Simulation summary

formula & symmetry & method & result \\
\hline
tetragonal ordered Hf$_{0.25}$Zr$_{0.75}$O$_{2}$ & I$\bar{4}$2m & r2SCAN meta-GGA & rms displacement along one axis at 0 K (Hf) 0.030 Å; rms displacement along one axis at 0 K (Zr) 0.034 Å; rms displacement along one axis at 0 K (O) 0.055 Å \\
monoclinic Rb$_{2}$TiSi$_{6}$O$_{15}$ & Cc & r2SCAN meta-GGA & largest longitudinal e 0.18 C/m²; largest longitudinal d 2.2 pC/N; size of hydrostatic d 3.1 pC/N; largest longitudinal g 32.9 mV m/N; largest thickness coupling k2 0.5 %; largest clamped film e31f 0.18 C/m² \\